Computed values

[HSE (33% exact exchange) defect energies in mass action] beryllium-doped GaP containing 30 mol% GaAs, with a dopant concentration of 10^16.6 cm⁻³, grown at 750 °C and anion share 0.4: decimal logarithm of the hole number density per cubic centimetre = 16.59, μ − μ_sat = -0.986 eV
[VASP (PBEsol with hybrid band edges)] GaAs, doped with 10^17.55 cm⁻³ Mg, grown at 800 °C with anion share 0.45: decimal logarithm of the hole number density per cubic centimetre = 17.51, acceptor ionization energy E_A = 0.0203 eV, log₁₀ of the concentration of compensating charges in cm⁻³ = 13.81, μ − μ_sat = -0.460 eV
[HSE06 defect energies in mass action] Al-doped 4H-SiC (10^20.3 cm⁻³) grown at 2100 °C with an anion share of 1: decimal logarithm of the hole number density per cubic centimetre = 19.37, μ − μ_sat = 0.0955 eV
[HSE (33% exact exchange) defect energies in mass action] ZnTe, doped with 10^16 cm⁻³ Li, grown at 720 °C with anion share 1: decimal logarithm of the hole number density per cubic centimetre = 17.23, log₁₀ of the concentration of compensating charges in cm⁻³ = 12.35
[our DFT code (r²SCAN)] zinc-doped GaSb with a dopant concentration of 10^20.02 cm⁻³, annealed at 400 °C after growth at 700 °C, an anion share of 0.65 and a hydrogen partial pressure of 10^−1 bar: decimal logarithm of the hole number density per cubic centimetre = 20.02, acceptor ionization energy E_A = 0.0106 eV, μ − μ_sat = -0.562 eV
[VASP (PBEsol with hybrid band edges)] SnS with Na impurities at 10^19.8 cm⁻³, grown at 670 °C under conditions corresponding to 1 on a scale from anion-poor (0) to anion-rich (1): decimal logarithm of the hole number density per cubic centimetre = 19.95, log₁₀ of the concentration of compensating charges in cm⁻³ = 14.95, log10 of the solid solubility limit in atoms/cm³ = 20.51, μ − μ_sat = -0.300 eV
[HSE (25% exact exchange in Si, 33% in Ge) defect energies in mass action] germanium containing 10^20.08 gallium atoms per cm³ and grown at 800 °C: decimal logarithm of the hole number density per cubic centimetre = 20.08, μ − μ_sat = -0.384 eV
[VASP (PBEsol)] SnSe, doped with 10^19.6 cm⁻³ Na, grown at 625 °C with anion share 0.3: decimal logarithm of the hole number density per cubic centimetre = 19.66, acceptor ionization energy E_A = 0.00147 eV, log₁₀ of the concentration of compensating charges in cm⁻³ = 15.92, μ − μ_sat = -0.365 eV
[our DFT code (r²SCAN)] 1700 °C-grown diamond (C) Be-doped to 10^19.3 cm⁻³: decimal logarithm of the hole number density per cubic centimetre = 13.28, acceptor ionization energy E_A = 0.826 eV, μ − μ_sat = 3.39 eV
[VASP (PBEsol)] GaAs with Be impurities at 10^16.5 cm⁻³, grown at 480 °C under conditions corresponding to 0.8 on a scale from anion-poor (0) to anion-rich (1): decimal logarithm of the hole number density per cubic centimetre = 16.65, log10 of the solid solubility limit in atoms/cm³ = 20.40, μ − μ_sat = -0.989 eV
[our DFT code (r²SCAN)] cubic BN doped with beryllium to a concentration of 10^19.1 cm⁻³ and grown at 1700 °C and anion share 1: decimal logarithm of the hole number density per cubic centimetre = 18.45, acceptor ionization energy E_A = 0.174 eV, μ − μ_sat = -0.548 eV
[VASP (PBEsol)] BAs, doped with 10^20.03 cm⁻³ Be, grown at 900 °C with anion share 0.5: decimal logarithm of the hole number density per cubic centimetre = 20.03, acceptor ionization energy E_A = 0.0454 eV, log10 of the solid solubility limit in atoms/cm³ = 19.87, μ − μ_sat = 0.0827 eV
[VASP (PBEsol with hybrid band edges)] AlSb with Zn impurities at 10^19 cm⁻³, grown at 450 °C under conditions corresponding to 0.5 on a scale from anion-poor (0) to anion-rich (1): decimal logarithm of the hole number density per cubic centimetre = 18.99, acceptor ionization energy E_A = 0.0335 eV, log10 of the solid solubility limit in atoms/cm³ = 18.79, μ − μ_sat = 0.0593 eV
[our DFT code (r²SCAN)] WSe2, doped with 10^20.7 cm⁻³ Nb, grown at 1100 °C with anion share 0.6: decimal logarithm of the hole number density per cubic centimetre = 20.70, acceptor ionization energy E_A = 0.0823 eV, log10 of the solid solubility limit in atoms/cm³ = 21.08, μ − μ_sat = -0.265 eV
[VASP (PBEsol)] GaP incorporating 45% InP and 10^17 magnesium atoms per cm³, grown at 1000 °C with anion share 0.8 under a hydrogen pressure of 10^−1 bar and subsequently heat-treated at 475 °C: decimal logarithm of the hole number density per cubic centimetre = 16.93, log10 of the solid solubility limit in atoms/cm³ = 19.23, μ − μ_sat = -0.643 eV
[VASP (PBEsol with hybrid band edges)] MoS₂ with Ta impurities at 10^20 cm⁻³, grown at 1100 °C under conditions corresponding to 1 on a scale from anion-poor (0) to anion-rich (1): decimal logarithm of the hole number density per cubic centimetre = 18.80, acceptor ionization energy E_A = 0.190 eV, log10 of the solid solubility limit in atoms/cm³ = 20.47, μ − μ_sat = -0.310 eV